Simulation summary

When the (001) surface of rock-salt NaF (Fm-3m) (7.0 Å film) is calculated with DFT (PBE), the mean distance to the nearest neighbour is 2.340 Å, the distance between the film's outermost nuclei is 4.713 Å and the shortest distance between two atoms is 2.332 Å. When a (112̄0) slab of AuAgAl (#160) (5.9 Å film) is calculated with DFT (PBEsol), the mean distance to the nearest neighbour is 2.561 Å, the distance between the film's outermost nuclei is 4.247 Å and the shortest distance between two atoms is 2.534 Å. When a (101̄0) slab of wurtzite AlAs (#186) (10.5 Å film) is calculated with DFT (r2SCAN), the mean distance to the nearest neighbour is 2.414 Å, the distance between the film's outermost nuclei is 8.558 Å and the shortest distance between two atoms is 2.346 Å. We ran DFT (PBEsol) on a (0 0 1) slab of rutile-type RuO₂ (6.2 Å film) and found that its mean distance to the nearest neighbour is 1.853 Å, its distance between the film's outermost nuclei is 4.520 Å and its shortest distance between two atoms is 1.819 Å. We ran DFT (PBE) on the (110) surface of HfZrN2 (P4/mmm) (6.8 Å film) and found that its mean distance to the nearest neighbour is 2.219 Å, its distance between the film's outermost nuclei is 4.804 Å and its shortest distance between two atoms is 2.139 Å. We ran PBE+D3(BJ) on a 2D slab of HfZrS₂Se₂ (#12) (1 layer) and found that its mean distance to the nearest neighbour is 2.595 Å, its height between the outermost atoms is 3.264 Å, its lattice constant a is 3.684 Å and its lattice constant b is 6.373 Å. When a (0 0 1) slab of RhO₂ (#136) (4.7 Å film) is calculated with DFT (PBE), the mean distance to the nearest neighbour is 1.898 Å, the distance between the film's outermost nuclei is 3.158 Å and the shortest distance between two atoms is 1.875 Å. When a (112̄0) slab of Li₂AlGa₂As (#156) (8.5 Å film) is calculated with DFT (PBEsol), the mean distance to the nearest neighbour is 2.622 Å, the distance between the film's outermost nuclei is 7.132 Å and the shortest distance between two atoms is 2.541 Å. We ran DFT (PBEsol) on a (1 0 0) slab of LaMnSi (#129) (10.0 Å film) and found that its mean distance to the nearest neighbour is 2.495 Å, its distance between the film's outermost nuclei is 8.269 Å and its shortest distance between two atoms is 2.305 Å. We ran DFT (PBE) on the (001) surface of C54 TiSi2 (Fddd) (6.4 Å film) and found that its mean distance to the nearest neighbour is 2.540 Å, its distance between the film's outermost nuclei is 4.315 Å and its shortest distance between two atoms is 2.517 Å. When a (0 1 0) slab of Zn₂SiO₄ (#55) (4.7 Å film) is calculated with DFT (r2SCAN), the mean distance to the nearest neighbour is 1.813 Å, the distance between the film's outermost nuclei is 2.955 Å and the shortest distance between two atoms is 1.771 Å. We ran DFT (PBEsol) on a (112̄0) slab of Ni₂Ge (#194) (4.0 Å film) and found that its mean distance to the nearest neighbour is 2.417 Å, its distance between the film's outermost nuclei is 2.229 Å and its shortest distance between two atoms is 2.390 Å. When a (0 0 1) slab of θ-CuGa₂ (17.3 Å film) is calculated with DFT (PBEsol), the mean distance to the nearest neighbour is 2.560 Å, the distance between the film's outermost nuclei is 15.09 Å and the shortest distance between two atoms is 2.504 Å. When a sheet of W2MoS6 (Cm) (1 layer) is calculated with PBE+D3(BJ), the mean distance to the nearest neighbour is 2.406 Å, the height between the outermost atoms is 3.152 Å, the lattice constant a is 3.157 Å and the lattice constant b is 16.40 Å. We ran DFT (PBEsol) on a (112̄0) slab of TiBi₂AlO₆ (#148) (5.5 Å film) and found that its mean distance to the nearest neighbour is 1.888 Å, its distance between the film's outermost nuclei is 4.815 Å and its shortest distance between two atoms is 1.715 Å. We ran DFT (PBE) on the (110) surface of PbBi (P4/mmm) (15.0 Å film) and found that its mean distance to the nearest neighbour is 3.429 Å, its distance between the film's outermost nuclei is 12.45 Å and its shortest distance between two atoms is 3.394 Å. When a (0 1 0) slab of HfSiO₄ (#65) (9.8 Å film) is calculated with DFT (PBEsol), the mean distance to the nearest neighbour is 1.853 Å, the distance between the film's outermost nuclei is 8.885 Å and the shortest distance between two atoms is 1.727 Å. When a (0 1 0) slab of Zr₃Ti₂C₅ (#12) (6.9 Å film) is calculated with DFT (PBE), the mean distance to the nearest neighbour is 2.213 Å, the distance between the film's outermost nuclei is 4.576 Å and the shortest distance between two atoms is 2.112 Å. We ran DFT (PBEsol) on a (1 0 0) slab of Ga₂AlP₂As (#119) (3.9 Å film) and found that its mean distance to the nearest neighbour is 2.312 Å, its distance between the film's outermost nuclei is 3.221 Å and its shortest distance between two atoms is 2.283 Å. When a (0 0 1) slab of eta-AuSn₄ (#68) (10.0 Å film) is calculated with DFT (PBE), the mean distance to the nearest neighbour is 2.822 Å, the distance between the film's outermost nuclei is 8.914 Å and the shortest distance between two atoms is 2.765 Å. When a (1 1 0) slab of CoPtAl₂ (#123) (8.5 Å film) is calculated with DFT (PBE), the mean distance to the nearest neighbour is 2.491 Å, the distance between the film's outermost nuclei is 6.506 Å and the shortest distance between two atoms is 2.383 Å. When a (1 0 0) slab of NbW₂ (#139) (6.4 Å film) is calculated with DFT (PBE), the mean distance to the nearest neighbour is 2.645 Å, the distance between the film's outermost nuclei is 4.934 Å and the shortest distance between two atoms is 2.563 Å. We ran DFT (PBE) on the (110) surface of ZrTaC2 (P4/mmm) (6.9 Å film) and found that its mean distance to the nearest neighbour is 2.234 Å, its distance between the film's outermost nuclei is 4.668 Å and its shortest distance between two atoms is 2.100 Å. We ran DFT (PBEsol) on a (1 0 0) slab of rutile TiO₂ (4.6 Å film) and found that its mean distance to the nearest neighbour is 1.811 Å, its distance between the film's outermost nuclei is 4.079 Å and its shortest distance between two atoms is 1.801 Å. We ran DFT (PBEsol) on a (112̄0) slab of TaCu (#166) (8.3 Å film) and found that its mean distance to the nearest neighbour is 2.587 Å, its distance between the film's outermost nuclei is 6.699 Å and its shortest distance between two atoms is 2.552 Å. We ran DFT (PBE) on a (101̄0) slab of In₅GaP₆ (#157) (18.7 Å film) and found that its mean distance to the nearest neighbour is 2.491 Å, its distance between the film's outermost nuclei is 17.17 Å and its shortest distance between two atoms is 2.388 Å. We ran DFT (PBE) on the (001) surface of Ru2GeSi (P21) (4.8 Å film) and found that its mean distance to the nearest neighbour is 2.448 Å, its distance between the film's outermost nuclei is 3.739 Å and its shortest distance between two atoms is 2.380 Å. We ran DFT (r2SCAN) on the (010) surface of TaVO5 (P21/m) (5.6 Å film) and found that its mean distance to the nearest neighbour is 1.772 Å, its distance between the film's outermost nuclei is 5.530 Å and its shortest distance between two atoms is 1.585 Å. When a (0 0 1) slab of LaAsO₃ (#11) (18.2 Å film) is calculated with DFT (PBE), the mean distance to the nearest neighbour is 1.951 Å, the distance between the film's outermost nuclei is 16.56 Å and the shortest distance between two atoms is 1.780 Å. We ran DFT (PBEsol) on a (1 0 0) slab of TiVO₄ (#113) (4.6 Å film) and found that its mean distance to the nearest neighbour is 1.791 Å, its distance between the film's outermost nuclei is 4.243 Å and its shortest distance between two atoms is 1.765 Å. We ran DFT-LDA on a (112̄0) slab of InGaPAs (#160) (6.1 Å film) and found that its mean distance to the nearest neighbour is 2.413 Å, its distance between the film's outermost nuclei is 4.784 Å and its shortest distance between two atoms is 2.330 Å. When a 2D slab of Ti₂N₂ClBr (#160) (1 layer) is calculated with PBE+D3(BJ), the mean distance to the nearest neighbour is 2.229 Å, the height between the outermost atoms is 6.080 Å and the lattice constant a is 3.397 Å.